Simulation summary

Calculations on the reaction C4H11O3Si* + H* → C4H10 + H2O3Si* at a full inhibitor layer of butyltrihydroxysilane (bound by Si(nBu)(OH)3 → SiC4H11O3* + H*; 2.8 per nm²) on methylated a-SiO2 slab modeling SiOCH, bearing 2.8 Si-CH3 groups and 1.4 OH groups per nm² (1.45 nm² cell) with transition-state theory on rev-vdW-DF2//r²SCAN+rVV10 (remark: r2SCAN+rVV10 missed its lab check on layers' densities and losses; one patch of a glass that a learned potential made; the slab may have a lower form) yield a log10 of the net rate per site in s⁻¹ at 150 °C, ignoring competing reactions of -16.0, a log10 of the net rate per site in s⁻¹ at 250 °C, ignoring competing reactions of -10.5, a log10 of the net rate per site in s⁻¹ at 350 °C, ignoring competing reactions of -6.8 and a log10 of the net rate per site in s⁻¹ at 450 °C, ignoring competing reactions of -4.1.